Q: What does r²SCAN, from the optical spectrum give for BaAg3Se3 in Cmcm, #63?
A: The Drude plasma frequency is 2.26 eV.